Computed values

Calculations on O6SnTeZn (P42nm) with DFT-r2SCAN yield a net moment of 0.00 μB per atom. With DFT-PBEsol, we obtain for Mg12S21Se2 (P3) a net moment of 0.00 μB per atom. Calculations on Li4Ag3Fe2Cr3O16 (Cm) with r2SCAN+U (remark: the magnetic order is undecided) yield a net moment of 0.04 μB per atom. With r2SCAN+U, we obtain for FeO6Rh3 (R3) a net moment of 0.00 μB per atom.